Simulation summary

r2SCAN gives CaZnAl (#194) a shear modulus of 37 GPa and a Young's modulus of 89 GPa. r2SCAN+rVV10 gives Zr2O3Te (#129) a shear modulus of 54 GPa and a Young's modulus of 134 GPa. r2SCAN gives PtHg (P4/mmm) a shear modulus of 36 GPa and a Young's modulus of 102 GPa. r2SCAN predicts that NbCoB (Pnma) (no spin) has a shear modulus of 163 GPa and a Young's modulus of 409 GPa. PBE predicts that skutterudite rhodium triphosphide has a shear modulus of 97 GPa and a Young's modulus of 240 GPa. r2SCAN+rVV10 gives NaRu2As2 (#139) a shear modulus of 41 GPa and a Young's modulus of 106 GPa. r2SCAN gives delafossite copper gallium oxide (no spin) a shear modulus of 66 GPa and a Young's modulus of 176 GPa. r2SCAN predicts that MgCuAu8 (P4/m) has a shear modulus of 24 GPa and a Young's modulus of 68 GPa.